Calculated properties

| crystal | space group | case | theory | calculated widest gap near the Fermi level [eV] | calculated gap between filled and empty levels [eV] |
|---|---|---|---|---|---|
| Hg<sub>3</sub>Zn<sub>2</sub>SeTe<sub>4</sub> | No. 8 | neutral Se<sub>Hg</sub> defect (site 2 of 3), periodic cell with 30 atoms | HSE06+D3(BJ) | 0.850 | 0.850 |